Q: What does vdW-DF-cx give for Hg2Pd2Se3S (space group P1)?
A: The net moment is 0.00 μB/atom.

Q: What does r2SCAN+U give for FeOF (space group P213)?
A: The net moment is 0.00 μB/atom.

Q: What does rev-vdW-DF2 give for BNI (space group Cmc21)?
A: The net moment is 0.00 μB/atom.

Q: What does r2SCAN give for Si2B2O7 (space group P-31m)?
A: The net moment is 0.00 μB/atom.

Task: estimate the r2SCAN result for Na3Ca2Ac3S8 (space group R-3m).
Answer: net moment 0.00 μB/atom

Q: What does r2SCAN give for KSnS2 (space group R-3m)?
A: The net moment is 0.00 μB/atom.

Q: What does PBE give for CsH2PO4 (space group P21)?
A: The net moment is 0.00 μB/atom.

Q: What does r2SCAN+rVV10 give for Tl3AlF6 (space group R-3)?
A: The net moment is 0.00 μB/atom.

Task: estimate the r2SCAN+rVV10 result for TlReOCl5 (space group C2).
Answer: net moment 0.00 μB/atom

Task: estimate the r2SCAN result for MoGa2 (space group Cmcm).
Answer: net moment 0.00 μB/atom

Task: estimate the r2SCAN+U result for Ag2MnPdF6 (space group P4/mmm).
Answer: net moment 0.00 μB/atom

Q: What does PBE give for InZrF7 (space group P21)?
A: The net moment is 0.00 μB/atom.

Task: estimate the r2SCAN result for Rb2Mg(CO3)2 (space group R-3m).
Answer: net moment 0.00 μB/atom

Task: estimate the r2SCAN result for NaMgBi (space group P-62m).
Answer: net moment 0.00 μB/atom

Q: What does r2SCAN+rVV10 give for FeNbS3 (space group P21/m)?
A: The net moment is 0.00 μB/atom.

Q: What does LDA give for rock-salt NaF?
A: The net moment is 0.00 μB/atom.

Task: estimate the r2SCAN result for TiMn (space group Pm-3m).
Answer: net moment 0.46 μB/atom

Q: What does r2SCAN give for LaLuTa2O8 (space group C2)?
A: The net moment is 0.00 μB/atom.

Q: What does r2SCAN+rVV10 give for K2AgAsSe4 (space group Fddd)?
A: The net moment is 0.00 μB/atom.

Task: estimate the r2SCAN result for CsUF6 (space group R-3) (remark: the magnetic order is undecided).
Answer: net moment 0.12 μB/atom

Task: estimate the HSE06+D3 result for CdHfBr6 (space group R3).
Answer: net moment 0.00 μB/atom

Task: estimate the HSE06 result for K2NiF6 (space group Fm-3m).
Answer: net moment 0.00 μB/atom

Q: What does r2SCAN give for Ti4Ni7In4 (space group P-43m)?
A: The net moment is 0.00 μB/atom.

Task: estimate the PBE result for CsI3 (space group Pnma).
Answer: net moment 0.00 μB/atom